Computed values

| Formula | Space group | Theory | Result |
|---|---|---|---|
| YZrFe10 | Pmmm, #47 | r2SCAN meta-GGA | magnetization 1.58 T; spin polarization at the Fermi level -45 % |
| CuFe2S4 | R3m, #160 | r2SCAN meta-GGA | mean-field ordering temperature 374 K; Weiss constant θ 283 K |